DFT results

CrFe6Ge (space group P4/mmm) was studied in r²SCAN, where its spontaneous magnetization equals 1.47 T and its Fermi-level spin polarization equals -58 %.